First-principles data

At the PBEsol level, rhombohedral HfNbTi3C5 (R3m, no. 160) shows a density of states within about 0.4 eV of the Fermi energy of 0.225 states/eV per atom.

At the vdW-DF2 level, Ta substituting for V (site 2 of 3) in V5S8 (C2/m) (1 in 10) shows a density of states within about 0.4 eV of the Fermi energy of 0.676 states/eV per atom, a spin polarization near the Fermi level of 31.30 % and a highest spin magnetic moment among all atomic sites of 1.708 Bohr magnetons.

At the MS-PBEl level, cubic TaRuCoGa (F-43m, no. 216) shows a density of states within about 0.4 eV of the Fermi energy of 0.364 states/eV per atom, a spin polarization near the Fermi level of 96.02 % and a highest spin magnetic moment among all atomic sites of 1.105 Bohr magnetons.

According to HSE06, the (100) surface of Pd3Ni7 (C2/m) (12.7 Å film) (remark: doubtful: it includes the strain energy of another functional's geometry) has a surface energy γ of 1.3 J/m^2.

At the PBEsol level, a cadmium-for-gallium substitution in tetragonal Hf4ZnGa (P4/mcc, no. 124) (1 in 4) shows a substitution energy of 1.8 eV.

According to HSE06, triclinic HgZn2SSe2 (P1, no. 1) has a bulk modulus B of 61 GPa.

At the PET-OMat-S (machine-learned potential) level, MgAgCl3 (P-31m) shows an elastic tensor component C44 of 2.65 GPa and a ν (Hill average) of 0.292.

According to HISS, the (100) surface of Pd5Ag2 (C2/c) (12.3 Å film) has a density of states within about 0.2 eV of the Fermi energy of 0.646 states/eV per atom.

According to HSE06, a silver-for-platinum substitution in hexagonal Mg4IrPtAl2 (P-6m2, no. 187) (1 in 4) has a density of states within about 0.4 eV of the Fermi energy of 0.340 states/eV per atom.

At the MACE-MPA-0 (machine-learned potential) level, the (001) orthorhombic Sr2Sn surface (Pnma, no. 62) (15.0 Å film) shows a surface energy γ of 0.4 J/m^2.

At the r2SCAN-L level, an aluminum-for-indium substitution in tetragonal La2Pt2In (P4/mbm, no. 127) (1 in 6) (remark: doubtful: it includes the strain energy of another functional's geometry) shows a substitution energy of 0.5 eV.

At the PBEsol level, the (11-20) trigonal CsCrVCl6 surface (P312, no. 149) (6.2 Å film) shows a surface energy γ of 0.2 J/m^2.

According to r2SCAN+rVV10, orthorhombic TiMo3Te8 (Pmm2, no. 25) has a length of lattice vector a of 3.576 angstrom, a lattice parameter b of 14.00 angstrom and a cell length c of 6.233 angstrom.

At the rev-vdW-DF2 level, the (100) monoclinic Mg2HfO4 surface (C2/m, no. 12) (21.1 Å film) (remark: doubtful: it includes the strain energy of another functional's geometry) shows a surface energy γ of 0.9 J/m^2.

At the r²SCAN level, a neutral cobalt vacancy in hexagonal Rh3Co (P6_3/mmc, no. 194) (24-atom cell, Co-rich) shows a ΔE_f of 1.8 eV.

According to SG4, rhombohedral BeZn3S2Se2 (R3m, no. 160) has a one-third of the trace of the high-frequency dielectric tensor of 6.434 and a directionally averaged long-wavelength refractive index of 2.537.

At the SCAN level, a neutral Mg vacancy in Mg2RuPt9 (P4/mmm) (24-atom cell, from the pure elements) (remark: doubtful: it includes the strain energy of another functional's geometry) shows a ΔE_f of 3.7 eV.

At the r²SCAN level, the (11-20) hexagonal BaPdP surface (P6_3/mmc, no. 194) (8.3 Å film) shows a computed bandgap of 0.0 eV.

At the PBEsol level, the (100) tetragonal HfCuSiAs surface (P4/nmm, no. 129) (5.4 Å film) shows a work function φ of 4.7 eV.

At the PBEsol level, a bromine-for-tellurium substitution (site 1 of 4) in rhombohedral Cd7Se3Te4 (R3m, no. 160) (1 in 12) shows a substitution energy of 0.0 eV.

At the r²SCAN level, Si substituting for Co in PtCoO2 (R-3m) (1 in 7) shows a length of lattice vector a of 2.821 angstrom, a cell length c of 17.81 angstrom, an average distance from the dopant site to its 6 nearest neighbors of 1.796 angstrom and a lattice volume change on a per-atom basis of 0.036 %.

At the PBEsol level, monoclinic V2Ti2O7 (C2/m, no. 12) shows a ΔE_f of -2.6 eV per atom.

According to HISS, a neutral O interstitial in MoAl2 (Cmcm) (36-atom cell) has a density of states within about 0.4 eV of the Fermi energy of 0.148 states/eV per atom.

According to PBEsol+DMFT, the (110) tetragonal HfTa2Mn3 surface (P4/mmm, no. 123) (4.3 Å film) has a largest local d moment surviving at long times in the paramagnet of 1.286 Bohr magnetons, a largest instantaneous d-shell magnetic moment of 2.337 Bohr magnetons and a m*/m_band of 2.176.

According to PBEsol, K4HfTi3S8 (R-3m) has a ΔE_f of -1.4 eV per atom.

At the PET-OMAD-S+D3(BJ) (machine-learned potential) level, a neutral potassium vacancy in rhombohedral KNa2Ag3P2 (R-3m, no. 166) (32-atom cell, from the pure elements) shows a ΔE_f of 2.2 eV.

At the r²SCAN level, the (110) surface of Sc3RhGa2 (P4/mmm) (9.3 Å film) shows a density of states within about 0.2 eV of the Fermi energy of 0.673 states/eV per atom.

At the r2SCAN+SOC level, a neutral Sr interstitial in Sr2Pd4SnSb3 (P-4m2) (30-atom cell, from the pure elements) (remark: doubtful: it includes the strain energy of another functional's geometry) shows a ΔE_f of 2.3 eV.

According to r²SCAN, W substituting for Mo in MoInF6 (R-3) (1 in 4) (remark: doubtful: it relaxed to a cell whose proportions differ from the given one's by over 8%) has a net spin magnetic moment per cell of 6 Bohr magnetons and a highest spin magnetic moment among all atomic sites of 1.997 Bohr magnetons.

According to WC, a sheet of Sb4Se3Te3 (remark: doubtful) has an ionisation energy of 5.2 eV.

At the DD-r2SCANH level, a neutral aluminum-on-indium antisite in trigonal ordered In0.25Al0.75As (P3m1, no. 156) (32-atom cell) shows a computed largest gap near E_F of 2.142 eV and a computed E_gap (HOMO-LUMO) of 2.142 eV.

According to r²SCAN, cubic Mo6SnPb (Pm-3, no. 200) has a density of states within about 0.4 eV of the Fermi energy of 0.577 states/eV per atom and an enthalpy of mixing ΔH_mix from the Pm-3n end members Mo3Sn and Mo3Pb of 1.170 meV per atom.